{"formula": "At2Sn", "sg": "No. 166", "xc": "r2SCAN+rVV10+SOC", "orientationally averaged effective hole mass (harmonic average) [m₀]": 0.203}